RbNaTeBr$_6$ [P312]; GGA-PBEsol; average volume per atom: 38 A^3/atom
CuAl$_3$ [R$\bar{3}$m]; EAM (force field); average volume per atom: 14 A^3/atom
La$_8$CuSn$_2$ [P$\bar{1}$]; r²SCAN; average volume per atom: 32 A^3/atom
TiCuAl [P$\bar{6}$m2]; EAM (force field) (remark: doubtful: it relaxed to a cell whose proportions differ from the given one's by over 8%); average volume per atom: 16 A^3/atom